We ran r2SCAN+rVV10 on a 4-atom Co cluster on α-cristobalite SiO2(101) with 4.9 Si-H per nm² (lowest form found, unreacted with the surface) (remark: this method missed its lab check; rests on an intact structure that is metastable against reacting with the surface; the reference is hcp Co, though this method puts fcc lower) and found that its energy per atom relative to the bulk metal is 2.51 eV. When interstitial O₂ in amorphous In-Zn-O (In:Zn = 1:1) (at a site beside a void where it rests at charge 0 as a triplet O2 molecule, with O bonded to Zn at 2.30 Å, In at 2.46 Å, and O bonded to Zn at 2.47 Å, Fermi level at the conduction band minimum, against O2 gas) is calculated with r²SCAN (remark: a learned potential made the glass; not checked against measurements, and a related check on crystals missed; without dispersion; one site in one model), the defect formation energy, q = -1 is 0.94 eV. We ran ωB97M-V/C-PCM//B3LYP-D4 on the aqueous cleavage of the Si-O bond of SiF3-OSiH3 (a cluster model of SiO2) by HF (4 further explicit waters, etchant at 1 mol/L, associative path) (remark: this method missed its lab check) and found that its Gibbs free energy barrier at 25 °C (largest rise from the reactants or any preceding minimum) is 35.2 kJ mol⁻¹ and its base-10 logarithm of the per-bond Eyring rate in s⁻¹ at 25 °C and an etchant concentration of 1 mol L⁻¹ is 6.6. When the reaction O-H* + O-GaMe2* → (O)2GaMe* + CH4 (later ligand exchange; following O-H* + GaMe3 → O-GaMe2* + CH4; the grafted Ga is bonded to one O and one OH of the surface) on hydroxylated α-Al2O3(0001), with 15.3 bridging OH per nm² (1.37 nm² cell) is calculated with HSE06-D3(BJ)//r2SCAN+rVV10 (remark: not checked against measurements), the E_rxn to the isolated products, best site sampled is -0.80 eV. We ran LAK on r2SCAN geometries on an O atom (bonded to 2 In, 1 Ga and 1 Zn; 3.13 Å from the defect) at an O vacancy holding one H (charge +1; as H on metal; the missing O was bonded to 1 In, 2 Ga and 1 Zn; nearest metals Ga at 1.8 Å, In at 2.0 Å, Ga at 2.6 Å, Zn at 3.1 Å and Ga at 3.2 Å) in amorphous 3:2:1 indium-gallium-zinc oxide (remark: such values missed their lab check; a learned potential made the glass) and found that its ¹⁷O quadrupolar coupling constant C_Q is 3.79 MHz. When a Ga atom (with a share of the trapped electrons; neighbours O at 1.86, 1.90, 1.91 and 2.10 Å; nearest metal In at 2.74 Å; 1.76 Å from the defect) at an O vacancy (charge 0; the missing O was bonded to 1 In and 2 Ga; nearest metals Ga at 1.8 Å, In at 1.8 Å, Ga at 2.8 Å, Ga at 3.3 Å and Zn at 3.3 Å) in amorphous 1:3:2 indium-gallium-zinc oxide is calculated with HSE06 on r2SCAN geometries (remark: such values missed their lab check; a learned potential made the glass), the ⁷¹Ga quadrupole coupling C_Q (eQV_zz/h) is 22.7 MHz and the EFG asymmetry parameter η is 0.81. We ran HSE06 on r2SCAN geometries on a Ga atom (bonded to 4 O; to 5 O without the defect; 3.99 Å from the defect) at an O vacancy holding one H (charge -1; as H on metal; the missing O was bonded to 1 In and 2 Ga; nearest metals Ga at 1.7 Å, Ga at 1.9 Å, In at 1.9 Å, In at 3.2 Å and In at 3.3 Å) in In-Ga-O in the amorphous phase (In:Ga at. ratio 2:1) (remark: such values missed their lab check; a learned potential made the glass; it may ionize in a larger cell; metals trap two of the electrons, and in HSE06 such forms are almost never as stable as charge +1) and found that its ⁷¹Ga quadrupole coupling C_Q (eQV_zz/h) is -15.9 MHz. We ran DD-PBE0 on HSE06 geometries on Mg on Hf's site next to Sc on Hf's site in monoclinic HfO2 (space group P21/c) (charge 0, spin 1/2, about C1 symmetry) and found that its integrated spin density summed over all Hf sites is -0.01 electrons, its integrated spin density summed over all Mg sites is 0.00 electrons, its integrated spin density summed over all O sites is 1.01 electrons and its integrated spin density summed over all Sc sites is 0.00 electrons. We ran r2SCAN+rVV10 on the band of the antisymmetric Si-O stretch of O bonded to two Si (one mode per cell) at the reacting site after the step O-H* + SiMe3(NMe2) → O-SiMe3* + HNMe2 on β-Si₃N₄(0001) surface terminated with 6.0 OH and 6.0 NH per nm² (A_cell = 1.5 nm²) (remark: not checked against measurements; the product may have lower forms) and found that its IR band intensity per simulation cell (electric field along the surface normal) is 250 km/mol. When dissolved Ag in HfC (space group Fm-3m) (rich limits set by the pure elements or spontaneous vacancies, ignoring other compounds) is calculated with PBEsol on r2SCAN geometries (remark: the same calculation in r2SCAN missed its lab check; this route is in doubt), the activation energy for Hf-vacancy-mediated diffusion at equilibrium under Hf-rich conditions, referenced to the most stable site is 14.49 eV and the Q (V_Hf mechanism, equilibrium, C-rich, from the most stable site) is 10.83 eV. When an O atom (bonded to 1 In and 2 Ga; 3.09 Å from the defect) at an O vacancy holding two H (charge +2; as one H on metal and a hydroxyl; the missing O was bonded to 2 In and 1 Ga; nearest metals Ga at 1.9 Å, In at 2.7 Å, Ga at 3.0 Å, Ga at 3.2 Å and In at 3.4 Å) in In-Ga-O in the amorphous phase (In:Ga at. ratio 1:2) is calculated with LAK on r2SCAN geometries (remark: such values missed their lab check; a learned potential made the glass), the ¹⁷O quadrupolar coupling constant C_Q is -3.35 MHz. We ran r2SCAN+rVV10 on a short-circuited Ru(0001)/wurtzite Al₀.₆₇Sc₀.₃₃N(0001)/Ru(0001) capacitor (8 cation planes thick, ordered alloy with zigzag chains of the rarer cation, hcp Ru strained to fit the film, abrupt single-domain model, with 1/3 N removed for each outermost cation at its top interface) (remark: not checked against measurements; such voltages were far off in lab checks, mostly with the wrong sign) and found that its built-in potential Vbi (n-type Schottky barrier at the top electrode minus that at the bottom, at D = 0) is -0.48 V. When Alᵢ in zircon-type ZrSiO₄ (growth conditions chosen to minimise the dopant's formation energy, Al chemical potential -1.3 eV referenced to the element) is calculated with r2SCAN with HSE06 band edges (remark: a lower state may be missing; an unsure finite-size correction; not checked against measurements), the ΔEf(q = +3) with the Fermi energy at the VBM is -8.52 eV and the defect formation enthalpy with the Fermi energy at midgap is 1.15 eV. When (benzene)(1,3-cyclohexadiene)ruthenium adsorbed on bare monoclinic WO3(001) (coverage 0.92 × 10¹⁴ cm⁻², molecular state) is calculated with r2SCAN+rVV10 (remark: not checked against measurements; the gap nearly closes, so it's sensitive to the cell and method), the adsorption energy E_ads (negative = exothermic) is -1.44 eV. We ran r2SCAN on r2SCAN+rVV10 geometries on a C atom (bonded to O and 2 C) of intact adsorbed hexafluoroacetylacetone (enol) on C-type (bixbyite) In₂O₃(111) without adsorbates (adsorbate coverage of 0.56 per nm²) and found that its initial-state Bader charge of C (no core hole) is 0.56 e, its final-state Bader charge of C, including the core-hole charge is -0.48 e and its increase in the adsorbate's Bader electron population with the core hole (an overestimate of the charge transfer) is 0.24. We ran G0W0@ωB97X-D3(BJ)//ωB97X-D3(BJ) on gaseous Os(OH)2 (name: dihydroxoosmium) (remark: not checked against measurements; a ground state's spin is unsure) and found that its IE of occupied level 7, numbered from the top with degenerate levels merged is 12.5 eV, its IE of occupied level 8, numbered from the top with degenerate levels merged is 12.8 eV, its IE of occupied level 9, numbered from the top with degenerate levels merged is 13.6 eV, its IE of occupied level 10, numbered from the top with degenerate levels merged is 13.9 eV, its IE of occupied level 11, numbered from the top with degenerate levels merged is 14.7 eV and its IE of occupied level 12, numbered from the top with degenerate levels merged is 16.9 eV. When gold diffusion via vacancies in TaB₂ (space group P6/mmm) (substituting for Ta, as a complex with a vacant Ta site) is calculated with optB86b-vdW on r2SCAN geometries (remark: not checked against measurements; activation energies built on it missed their lab check), the in-plane migration barrier, (001) plane is 5.61 eV, the upper limit on the migration energy for diffusion in all three dimensions is 7.84 eV and the highest saddle-point energy for solute jumps, relative to the most stable solute–vacancy pair is 5.61 eV. When an O atom (bonded to 1 Ga and 2 Zn at 1.84 to 1.95 Å) in amorphous Ga-Zn oxide (Ga:Zn = 1:2) (defect-free, quenched sample 7) is calculated with r2SCAN with semicore states (remark: such values missed their lab check; a learned potential made the glass), the ¹⁷O quadrupolar coupling constant C_Q is 4.16 MHz. When AbA AbA MoSSe bilayer, upper layer Se-Mo-S and lower layer S-Mo-Se (bottom to top) (compressed along the stacking direction at 4 GPa, stacking written bottom first, anions in caps) is calculated with HSE06-D3(BJ) on r2SCAN+rVV10 geometries (remark: not checked against measurements; sensitive to the layer spacing, which this method didn't relax), the stacking energy (enthalpy) relative to AbA BcB is 261.40 meV per unit cell. When Ti_Hf in hafnon (HfSiO₄) (q = +1, S = 1/2, approximately C1 symmetry) is calculated with PBEsol on HSE06 geometries, the integrated spin density summed over all Hf sites is -0.02 electrons, the integrated spin density summed over all O sites is 1.03 electrons, the integrated spin density summed over all Si sites is -0.01 electrons and the integrated spin density summed over all Ti sites is -0.01 electrons. We ran ωB97M-V/C-PCM//B3LYP-D4 with no outer waters and a literature proton hydration energy on the aqueous half-reaction [Ni(NH3)5(H2O)]³⁺ + e⁻ ⇌ [Ni(NH3)5(H2O)]²⁺ (remark: the same calculation in ωB97M-V/SMD missed its lab check) and found that its standard reduction potential E° versus the standard hydrogen electrode is 2.24 V. We ran PW6B95-D3(BJ)//ωB97X-D3(BJ) on the gas-phase reaction MoH2Cp2 + cyclo[NHSiH2NHSiH2] → MoH(NHSiH2NHSiH3)Cp2 (second reactant: a molecular model of a silazane ring of two Si; surface modeled: silicon nitride) (remark: not checked against measurements; a structure keeps a stray imaginary mode) and found that its 298 K reaction enthalpy is 0.2 kJ mol⁻¹. We ran transition-state theory on r2SCAN+rVV10 on the reaction SbH3(g) → SbH2* + H* (dissociative adsorption) at the two atoms of the upper terrace's last dimer (bare Si and bare Si) on 2×1-reconstructed Si(001) with rebonded SB steps, otherwise H-terminated (lateral cell area of 4.73 nm²) (remark: this method missed its lab check on barriers; a barrierless path may exist; a lower path may exist) and found that its log10 of the reaction rate per free site in s⁻¹ from the gas at 1 Torr and 400 °C is 3.8, its log10 of the reaction rate per free site in s⁻¹ from the gas at 1 Torr and 600 °C is 3.6, its log10 of the reaction rate per free site in s⁻¹ from the gas at 1 Torr and 800 °C is 3.5, its log10 of the reaction rate per free site in s⁻¹ from the gas at 1 Torr and 1000 °C is 3.4, its log10 of the rate constant in s⁻¹ from the adsorbed state at 400 °C is 12.0 and its log10 of the rate constant in s⁻¹ from the adsorbed state at 600 °C is 12.1. We ran HSE06-D3(BJ)//r2SCAN+rVV10 on the reaction In* + THF(g) → In(THF)* at a top In atom (originally bonded to 6 F) on (011̄2) facet of InF₃ (A = 1.17 nm² per surface cell) (remark: not checked against measurements) and found that its ΔE_rxn for the ligand-uptake step is -0.99 eV. We ran HSE06 on r2SCAN geometries on an O atom (bonded to 2 Ga and 1 Zn; 2.98 Å from the defect) at interstitial H (charge -1; as H on metal; nearest metals Zn at 1.6 Å, Zn at 1.7 Å, Zn at 2.8 Å, Ga at 3.0 Å and Zn at 3.1 Å) in Ga-Zn-O in the amorphous phase (Ga:Zn at. ratio 2:1) (remark: such values missed their lab check; a learned potential made the glass; usually not the lowest form at this charge) and found that its ¹⁷O quadrupolar coupling constant C_Q is -6.30 MHz. When a metal with a share of the trapped electrons at an O vacancy holding one H (charge -1; with two electrons trapped on metals) in amorphous 2:1:2 indium-gallium-zinc oxide is calculated with LAK ΔSCF on r2SCAN geometries (remark: not checked against measurements; a learned potential made the glass; without the cell's charged background, about 0.2 eV higher per unit of positive charge; most sites may ionize in a larger cell; some sites include a lasting rearrangement of the glass; most sites are probably less stable than at charge +1), the mean shift in Zn 2p core-electron binding energy (ΔCEBE) across 5 sites where the atom is zinc, measured from that element's average in the defect-free film is -0.05 eV, the minimum Zn 2p core-level binding-energy shift over 5 Zn sites (relative to the Zn mean in the defect-free film) is -0.50 eV and the Eb(Zn 2p, highest of 5 Zn sites) − Eb(Zn 2p, defect-free film mean) is 0.38 eV. When the surface reaction NH₃_ads → NH₂_ads + H_ads on Ir(211) with 1.8 × 10¹⁴ cm⁻² of preadsorbed CH₂CHCH₂ (lateral cell area: 1.09 nm²) is calculated with harmonic transition-state theory on optB88-vdW//rev-vdW-DF2 (remark: the same calculation in rev-vdW-DF2 missed its lab check on clean surfaces' barriers), the log10 k_fwd (s⁻¹) at 200 °C is 4.7, the log10 k_fwd (s⁻¹) at 300 °C is 6.2, the log10 k_fwd (s⁻¹) at 400 °C is 7.2 and the common logarithm of the rate constant of the back reaction in s⁻¹ per site, at 300 °C and unit coverages is -0.1. We ran r2SCAN-D4/SMD//B3LYP-D4 with no outer waters on the aqueous conversion of [Te(C4H4O6)(OH)2] (seesaw, singlet, ligand bound by 1 alcohol O and 1 carboxyl O, protonated at alcohol O and carboxyl O) to [Te(C4H4O6)(OH)2(H2O)2] (octahedral, singlet, ligand bound by 1 alcohol O and 1 carboxyl O, protonated at alcohol O and carboxyl O) (balanced by liquid water; ligand, in any protonation state: L-tartrate) (remark: not checked against measurements) and found that its change in standard Gibbs free energy at 25 °C is 14.5 kJ mol⁻¹. We ran HSE06 at r2SCAN's lattice on Nb on Zr's site next to Si on Zr's site in monoclinic ZrO2 (space group P21/c) (charge +1, C1 symmetry, local vibrational mode: the highest of 2, mainly a stretch of O-Si) (remark: its lab check passed, but had no case like this) and found that its harmonic frequency ω is 941 cm^-1. We ran r²SCAN on an O atom (bonded to 1 Ga and 2 Zn; 3.95 Å from the defect) at two interstitial H from a split H2 (charge 0; as one H on metal and a hydroxyl; the metals nearest to either H are Zn at 1.7 Å, Zn at 2.0 Å, In at 2.5 Å, In at 2.6 Å and In at 2.6 Å) in amorphous 5:1:3 indium-gallium-zinc oxide (remark: such values missed their lab check; a learned potential made the glass) and found that its ¹⁷O quadrupolar coupling constant C_Q is 3.10 MHz and its EFG asymmetry parameter η is 0.70. We ran RPBE on Sn diffusion along the Σ3 (112)[1-10] symmetric tilt grain boundary in bcc Mo (remark: the same calculation in r2SCAN missed its lab check) and found that its relative stability of substitutional Sn (energy above the lowest-energy Sn state there) is 0.00 eV and its energy of the Sn_Mo–V_Mo pair relative to the most stable Sn state there is 1.89 eV. When antipolar Pbca-ZrO₂ with 6.25% of the host cations replaced by aluminum and 6.25% by tantalum (on a (001) polar-phase template at 0% epitaxial strain, in its own energetically favored orientation, one Zr₂₈Al₂Ta₂O₆₄ quasirandom configuration) is calculated with r²SCAN (remark: not checked against measurements), the shortest lattice parameter of the pseudocubic cell is 4.998 Å, the intermediate pseudocubic lattice parameter is 5.030 Å and the longest pseudocubic lattice constant is 5.295 Å.